Relaxed structures from a DFT study of C on B's site next to a vacancy of B in BN (P63/mmc); at the measured lattice

They can include metastable forms, forms that only their symmetry keeps from distorting, and reference structures, such as a clean host or a free molecule. Many lattices were held, and may come from another functional. Learned potentials proposed many of the starting structures, and made any amorphous part.

A supercell with the defect (46 B, 1 C and 48 N atoms, net moment 2 μB), relaxed in r2SCAN:
95
Lattice="7.512 0 6.661 -7.512 0 6.661 0 -8.6741 -6.661" pbc="T T T"
N -1.24 -7.947 -4.994
B 0.01 -7.219 -4.994
B -3.761 -7.946 -1.664
B -1.257 -7.946 -1.669
B 1.248 -7.945 -1.67
B 3.751 -7.946 -1.669
N -2.508 -7.222 -1.665
N -0.004 -7.222 -1.667
N 2.5 -7.222 -1.669
B -2.509 -5.775 -1.671
B -0.005 -5.775 -1.671
B 2.5 -5.775 -1.665
N -1.256 -5.053 -1.671
N 1.248 -5.053 -1.667
N -0.004 -2.884 -1.67
N -1.237 -7.976 1.666
N -6.246 -7.938 1.665
N -3.743 -7.933 1.665
N 1.259 -7.936 1.665
N 3.762 -7.948 1.666
B -5.003 -7.209 1.665
B -2.503 -7.222 1.666
B 0.019 -7.222 1.666
B 2.518 -7.22 1.666
B 5.02 -7.229 1.667
N -5.004 -5.764 1.666
N -2.494 -5.78 1.667
N -0.001 -5.783 1.667
N 2.5 -5.786 1.666
N 5.015 -5.792 1.666
B 1.257 -5.052 1.666
B 3.775 -5.071 1.664
B 6.25 -5.053 1.666
B -3.751 -5.049 1.667
B -1.247 -5.049 1.667
N 3.644 -3.679 1.66
N -3.755 -3.602 1.666
N -1.249 -3.606 1.667
N 1.248 -3.605 1.666
B -2.501 -2.881 1.667
B 0.006 -2.88 1.667
B 2.514 -2.863 1.663
N -2.501 -1.437 1.667
N 0.018 -1.435 1.666
N 2.546 -1.421 1.664
B -1.239 -0.716 1.666
B 1.28 -0.711 1.665
B -1.257 -7.946 4.997
B 1.247 -7.944 4.998
N -2.508 -7.222 4.993
N -0.004 -7.221 4.995
N 2.5 -7.222 4.997
B -2.509 -5.775 5
B -0.005 -5.774 4.999
B 2.5 -5.775 4.994
N -3.76 -5.053 4.997
N -1.256 -5.053 4.999
N 1.248 -5.053 4.996
N 3.752 -5.053 4.992
B -6.265 -3.606 4.995
B -3.759 -3.606 5.004
B -1.259 -3.606 5.005
B 1.247 -3.606 4.995
B 3.753 -3.606 4.985
B 6.253 -3.606 4.984
N -5.012 -2.884 4.997
N -2.508 -2.885 4.991
N -0.004 -2.884 4.998
N 2.5 -2.884 4.992
N 5.004 -2.885 4.998
B -5.012 -1.44 5
B -2.509 -1.442 5.002
B -0.006 -1.44 4.994
B 2.5 -1.44 4.989
B 5.003 -1.442 4.986
N -3.76 -0.716 5.001
N -1.256 -0.716 4.998
N 1.248 -0.716 4.994
N 3.752 -0.716 4.988
N 0.01 -5.774 8.327
B 1.25 -5.035 8.327
N -1.161 -3.649 8.327
N 1.248 -3.583 8.326
B -0.028 -2.855 8.326
B 2.502 -2.876 8.326
N -2.403 -1.355 8.326
N -0.048 -1.381 8.326
N 2.489 -1.429 8.326
B -3.7 -0.708 8.326
C -1.274 -0.705 8.327
B 1.245 -0.692 8.326
B 3.756 -0.715 8.327
B -0.006 -1.44 11.655
N -1.256 -0.716 11.652
N 1.248 -0.716 11.656

A supercell with the defect (46 B, 1 C and 48 N atoms, net moment 2 μB), relaxed in HSE06:
95
Lattice="7.512 0 6.661 -7.512 0 6.661 0 -8.6741 -6.661" pbc="T T T"
N -1.242 -7.948 -4.995
B 0.01 -7.221 -4.995
B -3.759 -7.944 -1.664
B -1.255 -7.944 -1.669
B 1.249 -7.943 -1.67
B 3.753 -7.944 -1.669
N -2.506 -7.22 -1.665
N -0.002 -7.22 -1.668
N 2.502 -7.22 -1.669
B -2.507 -5.773 -1.671
B -0.004 -5.773 -1.671
B 2.501 -5.773 -1.665
N -1.255 -5.051 -1.671
N 1.249 -5.051 -1.667
N -0.003 -2.882 -1.67
N -1.239 -7.977 1.666
N -6.247 -7.94 1.665
N -3.745 -7.932 1.665
N 1.256 -7.938 1.665
N 3.76 -7.949 1.666
B -5.004 -7.209 1.665
B -2.504 -7.223 1.666
B 0.015 -7.223 1.666
B 2.514 -7.223 1.666
B 5.018 -7.231 1.666
N -5.006 -5.764 1.666
N -2.496 -5.78 1.666
N -0.004 -5.784 1.666
N 2.496 -5.789 1.666
N 5.013 -5.793 1.666
B 1.253 -5.053 1.666
B 3.769 -5.078 1.665
B 6.252 -5.061 1.666
B -3.752 -5.049 1.666
B -1.249 -5.05 1.666
N 3.63 -3.687 1.663
N -3.756 -3.602 1.666
N -1.252 -3.606 1.666
N 1.243 -3.606 1.666
B -2.503 -2.882 1.666
B 0.002 -2.881 1.666
B 2.505 -2.862 1.664
N -2.502 -1.437 1.666
N 0.017 -1.435 1.665
N 2.546 -1.421 1.664
B -1.24 -0.717 1.666
B 1.28 -0.712 1.665
B -1.256 -7.944 4.998
B 1.249 -7.943 4.999
N -2.506 -7.22 4.994
N -0.003 -7.22 4.996
N 2.502 -7.22 4.997
B -2.507 -5.773 5
B -0.004 -5.773 4.999
B 2.501 -5.773 4.994
N -3.758 -5.051 4.998
N -1.255 -5.051 5
N 1.249 -5.051 4.996
N 3.754 -5.051 4.992
B -6.263 -3.605 4.995
B -3.758 -3.605 5.004
B -1.257 -3.605 5.005
B 1.249 -3.605 4.995
B 3.754 -3.605 4.985
B 6.255 -3.605 4.984
N -5.011 -2.882 4.998
N -2.507 -2.883 4.992
N -0.003 -2.882 4.998
N 2.501 -2.882 4.991
N 5.005 -2.883 4.997
B -5.011 -1.438 5.001
B -2.507 -1.44 5.003
B -0.004 -1.438 4.994
B 2.501 -1.438 4.989
B 5.005 -1.44 4.986
N -3.758 -0.714 5.002
N -1.254 -0.714 4.997
N 1.249 -0.714 4.994
N 3.754 -0.714 4.987
N 0.01 -5.777 8.327
B 1.249 -5.036 8.327
N -1.149 -3.656 8.326
N 1.248 -3.582 8.326
B -0.022 -2.851 8.326
B 2.502 -2.876 8.326
N -2.4 -1.355 8.326
N -0.051 -1.379 8.326
N 2.487 -1.43 8.326
B -3.697 -0.705 8.326
C -1.279 -0.703 8.326
B 1.241 -0.693 8.326
B 3.754 -0.716 8.327
B -0.004 -1.438 11.656
N -1.254 -0.714 11.653
N 1.249 -0.714 11.657

A supercell with the defect (46 B, 1 C and 48 N atoms, net moment 2 μB), relaxed in PBEsol:
95
Lattice="7.512 0 6.661 -7.512 0 6.661 0 -8.6741 -6.661" pbc="T T T"
N -1.239 -7.949 -4.994
B 0.009 -7.217 -4.994
B -3.762 -7.945 -1.666
B -1.258 -7.945 -1.672
B 1.246 -7.944 -1.671
B 3.75 -7.946 -1.668
N -2.509 -7.222 -1.667
N -0.005 -7.222 -1.669
N 2.499 -7.222 -1.669
B -2.51 -5.775 -1.673
B -0.007 -5.775 -1.673
B 2.498 -5.775 -1.665
N -1.257 -5.053 -1.672
N 1.247 -5.053 -1.668
N -0.005 -2.884 -1.669
N -1.235 -7.983 1.665
N -6.246 -7.939 1.666
N -3.74 -7.939 1.665
N 1.262 -7.938 1.664
N 3.764 -7.95 1.666
B -5.002 -7.212 1.666
B -2.499 -7.228 1.666
B 0.021 -7.225 1.665
B 2.522 -7.219 1.665
B 5.021 -7.228 1.666
N -5.003 -5.768 1.667
N -2.492 -5.785 1.667
N 0.001 -5.786 1.666
N 2.505 -5.784 1.665
N 5.017 -5.793 1.665
B -3.749 -5.053 1.668
B -1.244 -5.053 1.667
B 1.261 -5.054 1.666
B 3.78 -5.062 1.664
N 3.669 -3.667 1.663
N -3.754 -3.606 1.668
N -1.246 -3.609 1.667
N 1.254 -3.608 1.666
B -2.499 -2.885 1.667
B 0.01 -2.883 1.667
B 2.525 -2.871 1.665
N -2.499 -1.44 1.667
N 0.019 -1.437 1.666
N 2.544 -1.424 1.665
B -1.238 -0.718 1.666
B 1.28 -0.712 1.665
B -1.258 -7.945 4.999
B 1.246 -7.944 4.999
N -2.509 -7.222 4.995
N -0.005 -7.222 4.997
N 2.499 -7.222 4.997
B -2.51 -5.775 5.001
B -0.007 -5.774 5
B 2.498 -5.775 4.994
N -3.761 -5.053 4.997
N -1.257 -5.053 5
N 1.247 -5.053 4.997
N 3.751 -5.053 4.992
B -6.266 -3.607 4.995
B -3.761 -3.607 5.004
B -1.26 -3.606 5.005
B 1.246 -3.607 4.995
B 3.751 -3.607 4.986
B 6.252 -3.607 4.985
N -5.013 -2.884 4.997
N -2.509 -2.885 4.989
N -0.005 -2.884 4.996
N 2.499 -2.884 4.993
N 5.003 -2.885 5
B -5.014 -1.44 4.999
B -2.51 -1.442 4.999
B -0.007 -1.44 4.992
B 2.498 -1.44 4.99
B 5.002 -1.442 4.99
N -3.761 -0.716 4.999
N -1.257 -0.716 4.996
N 1.247 -0.716 4.993
N 3.751 -0.716 4.989
N 0.008 -5.771 8.328
B -1.264 -5.042 8.326
B 1.249 -5.037 8.327
N -1.186 -3.634 8.325
N 1.246 -3.586 8.327
B -0.035 -2.863 8.326
B 2.502 -2.88 8.327
N -2.403 -1.353 8.325
N -0.045 -1.384 8.326
N 2.49 -1.433 8.326
B -3.706 -0.715 8.326
C -1.261 -0.708 8.325
B 1.248 -0.695 8.326
B 3.758 -0.717 8.327
B -0.007 -1.44 11.657
N -1.257 -0.716 11.653
N 1.247 -0.716 11.656

A supercell with the defect (46 B, 1 C and 48 N atoms, net moment 2 μB), relaxed in RPBE:
95
Lattice="7.512 0 6.661 -7.512 0 6.661 0 -8.6741 -6.661" pbc="T T T"
N -1.24 -7.949 -4.995
B 0.008 -7.217 -4.995
B -3.761 -7.944 -1.664
B -1.258 -7.944 -1.67
B 1.247 -7.943 -1.671
B 3.751 -7.944 -1.67
N -2.508 -7.221 -1.666
N -0.005 -7.221 -1.669
N 2.5 -7.221 -1.669
B -2.509 -5.774 -1.674
B -0.006 -5.774 -1.673
B 2.499 -5.774 -1.664
N -1.257 -5.052 -1.674
N 1.247 -5.052 -1.667
N -0.005 -2.883 -1.671
N -1.237 -7.983 1.665
N -6.247 -7.94 1.665
N -3.741 -7.941 1.665
N 1.261 -7.939 1.664
N 3.763 -7.95 1.666
B -5.003 -7.213 1.665
B -2.501 -7.228 1.666
B 0.02 -7.226 1.665
B 2.521 -7.219 1.665
B 5.021 -7.229 1.666
N -5.004 -5.768 1.666
N -2.493 -5.785 1.667
N 0 -5.787 1.666
N 2.504 -5.783 1.665
N 5.016 -5.793 1.665
B -3.75 -5.053 1.667
B -1.245 -5.053 1.666
B 1.26 -5.054 1.666
B 3.78 -5.062 1.664
B 6.247 -5.043 1.666
N 3.669 -3.666 1.662
N -3.755 -3.606 1.667
N -1.247 -3.609 1.667
N 1.254 -3.608 1.666
B -2.499 -2.885 1.666
B 0.009 -2.883 1.666
B 2.524 -2.87 1.664
N -2.5 -1.44 1.666
N 0.019 -1.437 1.666
N 2.544 -1.424 1.664
B -1.238 -0.719 1.666
B 1.279 -0.713 1.665
B -1.258 -7.944 4.999
B 1.247 -7.943 4.999
N -2.508 -7.221 4.995
N -0.005 -7.22 4.997
N 2.5 -7.221 4.997
B -2.509 -5.774 5.003
B -0.006 -5.773 5.002
B 2.499 -5.774 4.993
N -3.76 -5.052 5.001
N -1.257 -5.052 5.004
N 1.247 -5.052 4.997
N 3.752 -5.052 4.989
B -6.265 -3.606 4.995
B -3.76 -3.605 5.01
B -1.259 -3.605 5.011
B 1.247 -3.606 4.995
B 3.752 -3.606 4.98
B 6.253 -3.605 4.979
N -5.013 -2.883 5.001
N -2.509 -2.883 4.998
N -0.005 -2.883 4.999
N 2.499 -2.883 4.989
N 5.003 -2.884 4.992
B -5.013 -1.439 5.003
B -2.509 -1.441 5.005
B -0.006 -1.439 4.994
B 2.499 -1.439 4.987
B 5.003 -1.441 4.984
N -3.76 -0.715 5.004
N -1.256 -0.715 4.999
N 1.247 -0.715 4.993
N 3.752 -0.715 4.985
N 0.007 -5.771 8.327
B 1.249 -5.038 8.327
N -1.188 -3.634 8.326
N 1.245 -3.586 8.326
B -0.036 -2.864 8.326
B 2.501 -2.88 8.327
N -2.405 -1.365 8.325
N -0.045 -1.386 8.325
N 2.49 -1.433 8.326
B -3.705 -0.717 8.325
C -1.266 -0.712 8.325
B 1.247 -0.695 8.325
B 3.757 -0.718 8.327
B -0.006 -1.439 11.655
N -1.256 -0.715 11.651
N 1.247 -0.715 11.657
